First-principles data

CsPt4Si4 (cesium platinum silicide) (No. 87) was studied in r2SCAN+rVV10, where its magnetic moment per atom equals 0.00 μB per atom.
Within rev-vdW-DF2, Hf2IrSi (hafnium iridium silicide) (No. 38) is found to have a magnetic moment per atom of 0.00 μB per atom.
LaRuSiH (No. 129) was studied in r2SCAN meta-GGA, where its magnetic moment per atom equals 0.00 μB per atom.
KYS2 (R-3m) was studied in r2SCAN+rVV10, where its magnetic moment per atom equals 0.00 μB per atom.
Within DFT (PBE), MnAs2 (manganese arsenide) (No. 58) is found to have a magnetic moment per atom of 0.33 μB per atom.
SiCl4 (No. 141) was studied in r2SCAN+rVV10, where its magnetic moment per atom equals 0.00 μB per atom.
Within r2SCAN meta-GGA, SrLaPt2Sb2 (strontium lanthanum platinum antimonide) (No. 194) is found to have a magnetic moment per atom of 0.00 μB per atom.
Within r2SCAN+rVV10, Hg2NbCl7 (mercury niobium chloride) (No. 8) is found to have a magnetic moment per atom of 0.00 μB per atom.